Calculated properties

formula  symmetry  functional  elastic constant (C44) [GPa]  elastic constant (C55) [GPa]  elastic constant (C66) [GPa]  elastic constant (C15) [GPa]  elastic constant (C25) [GPa]  elastic constant (C35) [GPa]
Sr3IrZn3  C2/m  r²SCAN  21.3  17.3  16.7  0.7  5.0  -2.8